Simulation summary

HISS run on monoclinic HfO2, Os atom occupying a Hf lattice site (Os_Hf), N↑ − N↓ equivalent to 1 μB at q = -1 and 0 μB at q = -2 (remark: the host also self-traps holes; such values missed their lab check) finished: emission width at 0 K (hole capture at charge -2) = 0.51 eV